First-principles data

compound & space group & theory & magnetization M [μB per atom] \\
\hline
pyrite-type SiO2 & Pa-3 & GGA-PBE & 0.00 \\
LaTiOsO6 & C2/m & r²SCAN & 0.00 \\
Zr3N3SeCl & R-3m & r²SCAN+rVV10 & 0.00 \\
Cr2MoAsO8 & Immm & r²SCAN & 0.00 \\
Ti2TaGaC2 & P6_3/mmc & r²SCAN & 0.00 \\
cubic double perovskite cesium silver antimony iodide & - & r²SCAN & 0.00 \\
PaAl3 & I4/mmm & r²SCAN & 0.00 \\
VRhSn & F-43m & r²SCAN & 0.00 \\
Sc2NbVC4 & Pmmn & r²SCAN & 0.00 \\
K2LiVS4 & Fddd & GGA-PBE & 0.00 \\
Pd3Ag2HgTe2 & Pmma & r²SCAN+rVV10 & 0.00 \\
Cu2Cr2Ti3Se8 & P-3m1 & r²SCAN+rVV10 & 0.67 \\
LiMo2S4F & P3m1 & r²SCAN+rVV10 & 0.00 \\
Hf3Ni2PtSn3 & Imm2 & r²SCAN & 0.00 \\
hexagonal antiperovskite Ba3SbN & - & GGA-PBE & 0.00 \\
spinel zinc gallate & - & GGA-PBE & 0.00 \\
CoAl2CrO6 & R3 & GGA-PBE & 0.30 \\
La4PdO7 & C2/m & r²SCAN+rVV10 & 0.00 \\
BeB2O4 & I-42d & r²SCAN & 0.00 \\
Hf2Rh2SiTe & P-4m2 & r²SCAN & 0.00 \\
NiCoSe2 & Pmma & r²SCAN & 0.19 \\
MgPtTe & F-43m & r²SCAN+rVV10 & 0.00 \\
K2LiCuF6 & Fm-3m & r²SCAN & 0.00 \\
RbLuCdF6 & Imma & r²SCAN & 0.00 \\